1. VSi (Pnma): PET-OMAD-S (machine-learned potential) E_f -0.51 eV/atom
2. Cd2Pb2SSe3 (P3m1): rMS-RPBEl volume per atom 33.4 A^3/atom
3. Sr2Ca2IBr7 (Cm): HLE17 hole effective mass (harmonic mean over directions) 1.706 mₑ
4. Ir4Pt2NiRhAl4 (I4mm): WC mean density of states in a window of roughly ±0.4 eV centred on EF 0.856 states/eV per atom